DFT results

[PBEsol+D3(BJ)] Sn2STe2Se (space group No. 10) (remark: doubtful: it includes the strain energy of another functional's geometry): mixing enthalpy with respect to P2/m Sn2SSe3 and P2/m Sn2STe3 = 19.93 meV per atom